First-principles data

Compound & Space group & System & Method & Direction-averaged hole mass m_h (harmonic mean) [m_e] & Strain energy per atom [meV/atom] & Mean in-plane stress σ_∥ (positive = tensile) [GPa] \\
\hline
triclinic ordered InSe₀.₂₅S₀.₇₅ & P1, #1 & under biaxial strain of -1.5% in the (001) plane & PBE+D3(BJ) & 0.288 & 2.124 & -0.923 \\